We ran hybrid DFT (HSE06) on Mg4ZnO5 (space group I4/mmm) and found that its minimum vertical separation between the two lowest conduction bands near the CBM (HSE06, up to 5 eV) is 2.39 eV.

When Zn₂GaPN₄ (space group Pc) is calculated with hybrid DFT (HSE06), the minimum vertical separation between the two lowest conduction bands near the CBM (HSE06, up to 5 eV) is 2.00 eV.

We ran hybrid DFT (HSE06) on YAsO4 (space group Cmcm) and found that its minimum vertical separation between the two lowest conduction bands near the CBM (HSE06, up to 5 eV) is 0.84 eV.

We ran hybrid DFT (HSE06) on Ga₅IrSi₃O₁₅ (space group P1̄) and found that its minimum vertical separation between the two lowest conduction bands near the CBM (HSE06, up to 5 eV) is 0.97 eV.

We ran hybrid DFT (HSE06) on BeSiN₂ (space group P4̄m2) and found that its minimum vertical separation between the two lowest conduction bands near the CBM (HSE06, up to 5 eV) is 0.01 eV.

We ran hybrid DFT (HSE06) on xenotime-type LuAsO₄ and found that its minimum vertical separation between the two lowest conduction bands near the CBM (HSE06, up to 5 eV) is 2.19 eV.

When MgCdBe2S4 (space group Pc) (carriers: electrons) is calculated with hybrid DFT (HSE06), the minimum vertical separation between the two lowest conduction bands near the CBM (HSE06, up to 5 eV) is 0.62 eV.

When CdAl₂Te₄ (space group Pmn2₁) (carriers: electrons) is calculated with hybrid DFT (HSE06), the minimum vertical separation between the two lowest conduction bands near the CBM (HSE06, up to 5 eV) is 0.07 eV.

When BaSi₄O₉ (space group Ama2) (carriers: electrons) is calculated with hybrid DFT (HSE06), the minimum vertical separation between the two lowest conduction bands near the CBM (HSE06, up to 5 eV) is 1.13 eV.

When BeSi₄O₉ (space group P1̄) (carriers: electrons) is calculated with hybrid DFT (HSE06), the minimum vertical separation between the two lowest conduction bands near the CBM (HSE06, up to 5 eV) is 1.60 eV.

When InPO₄ (space group Pnma) (carriers: electrons) is calculated with hybrid DFT (HSE06), the minimum vertical separation between the two lowest conduction bands near the CBM (HSE06, up to 5 eV) is 1.76 eV.

We ran hybrid DFT (HSE06) on Be2GaPN4 (space group Pc) and found that its minimum vertical separation between the two lowest conduction bands near the CBM (HSE06, up to 5 eV) is 0.05 eV.